Computed values

compound, symmetry, functional, electron effective mass m* [m_0]
CsO2Y, P63/mmc, r2SCAN, 0.48
Zn3(BO3)2, C2/c, r2SCAN, 0.45